| compound | symmetry | case | method | remark | vacuum work function [eV] |
|---|---|---|---|---|---|
| Sc-Au-Al compound Sc₅AuAl₄ | P4/mmm, tetragonal | (110) slab, 4.8-Å-thick slab | DFT-HSE06 | - | 3.31 |
| L12 YbIn₃ (111) | - | 7.9-Å-thick slab | DFT-HSE06 | - | 3.69 |
| Pd-Au-Ag compound PdAu₄Ag₃ | I4/mmm, tetragonal | (100) slab, 6.1-Å-thick slab | HSE12s | - | 4.61 |
| Ti-Fe-Ni compound Ti₄FeNi | P4/mmm, tetragonal | (110) slab, 8.4-Å-thick slab | DFT-PBEsol | - | 4.13 |
| Sr5Ca2 | C2/m | (010) surface, 8.7 Å film | r2SCAN+D4 | - | 2.58 |
| Ti-Mn-Rh compound Ti₅MnRh₄ | P4/mmm, tetragonal | (101) slab, 11.6-Å-thick slab | DFT-PBEsol | - | 3.84 |
| SrAgCu2Sb2 | P-3m1 | (10-10) surface, 3.8 Å film | SOGGA | doubtful | 4.11 |
| Sc-Zr-Zn compound Sc₂ZrZn | P4/mmm, tetragonal | (110) slab, 9.0-Å-thick slab | DFT-HSE06 | - | 3.37 |
| Co-Pt-Ni compound CoPtNi₃ | I4mm, tetragonal | (110) slab, 7.3-Å-thick slab | HISS | doubtful | 4.51 |
| CrB-type ScGa (100) | - | 15.8-Å-thick slab | OFR2 | - | 3.71 |
| La6NSe3S2 | C2/m | (010) surface, 6.1 Å film | BEEF-vdW | - | 3.19 |
| Mo2CrRuN4 | P3m1 | (11-20) surface, 4.2 Å film | DFT-r2SCAN | - | 4.23 |
| lanthanum nickel germanide LaNiGe₂ | Cmcm, orthorhombic | (001) slab, 8.4-Å-thick slab | DFT-PBEsol | - | 3.91 |
| lanthanum copper silicide La₂Cu₃Si | P6₃/mmc, hexagonal | (10-10) slab, 14.3-Å-thick slab | vdW-DF-cx | - | 1.70 |
| Rh-Zn compound Rh₅Zn | - | (101) thin film, ~10 Å thick ({331} of the parent cubic lattice) | DFT-PBEsol | - | 4.73 |
| V-Pt compound VPt₃ | Pm-3m, cubic | (311) slab, 3.5-Å-thick slab | DFT-HSE06 | doubtful | 4.87 |
| Co-Sn compound CoSn₄ | P4/nbm, tetragonal | (100) slab, 9.3-Å-thick slab | DFT-HSE06 | - | 4.28 |
| La-Pd-Ga-Al compound LaPdGaAl₂ | - | (100) thin film, approximately 9 Å in thickness, {100}-oriented with respect to the parent tetragonal axes | BEEF-vdW | - | 4.05 |
| Sc-Zn-Ga compound Sc₃Zn₂Ga | P4/mmm, tetragonal | (110) slab, 4.7-Å-thick slab | DFT-HSE06 | - | 3.77 |
| CaCu2Ge | P63/mmc | (10-10) surface, 3.6 Å film | DFT-PBEsol | - | 3.33 |
| silver technetium bromide Ag₂TcBr₆ | R-3, rhombohedral | ultrathin sheet, thickness 1 layer | HSE03 | - | 6.39 |
| Rh-Cu compound Rh₃Cu | P-6m2, hexagonal | (11-20) slab, 5.3-Å-thick slab | DFT-HSE06 | - | 4.45 |
| MgY2 | P4/mmm | (110) surface, 10.3 Å film | DFT-PBEsol | - | 3.29 |
| Au-Zn-In compound Au₂Zn₂In | P4/mbm, tetragonal | (100) slab, 7.8-Å-thick slab | r2SCAN+SOC | - | 4.47 |
| Pt-Ag compound PtAg₃ | R-3m, rhombohedral | (11-20) slab, 8.4-Å-thick slab | DFT-HSE06 | - | 4.16 |
| Ti-Rh-Pt compound Ti₃Rh₂Pt₂ | C2/m, monoclinic | (001) slab, 18.8-Å-thick slab | DFT-HSE06 | - | 4.38 |
| nickel zinc arsenide NiZnAs | P4/nmm, tetragonal | (001) slab, 22.1-Å-thick slab | DFT-r2SCAN | - | 4.52 |
| V6W5Mo | Immm | (001) surface, 6.4 Å film | r2SCAN+SOC | - | 4.91 |
| Ta-Pt-Ni compound Ta₂Pt₄Ni₃ | C2/m, monoclinic | (001) slab, 22.6-Å-thick slab | HISS | - | 4.69 |
| manganese(IV) oxide | - | (001) thin film, approximately 10 Å thick, with Se on the outermost O sites | DFT-r2SCAN | - | 5.75 |
| Ag-In compound AgIn₄ | I4/m, tetragonal | (100) slab, 3.4-Å-thick slab | DFT-r2SCAN | - | 4.09 |
| strontium palladium gallium silicide SrPd₂GaSi | P4/nmm, tetragonal | (100) slab, 6.4-Å-thick slab | HSE03 | - | 3.46 |